Calculations on Tc on Hf's site in monoclinic HfO2 in P21/c (net spin 1 μB at charge -2 and 0 μB at charge -3) with DD-r2SCAN (remark: one charge is never the lowest (negative U); a lower electronic state was found; such values missed their lab check) yield a reorganisation energy λ for q = -2, starting at the q = -3 equilibrium geometry of 1.59 eV and a reorganisation energy λ for q = -3, starting at the q = -2 equilibrium geometry of 1.36 eV.